We ran phonons at Γ and the response to a field (r²SCAN+rVV10) on AsNa₃ in #194 (temperature: 300, carriers: electrons, doping: 19) and found that its static dielectric constant used in AMSET is 12.7 and its effective POP energy is 22 meV.

When K2CuVTe4 in Fddd (temperature: 300, carriers: electrons, doping: 19) is calculated with phonons at Γ and the response to a field (r²SCAN+rVV10), the static dielectric constant used in AMSET is 14.2 and the effective POP energy is 13 meV.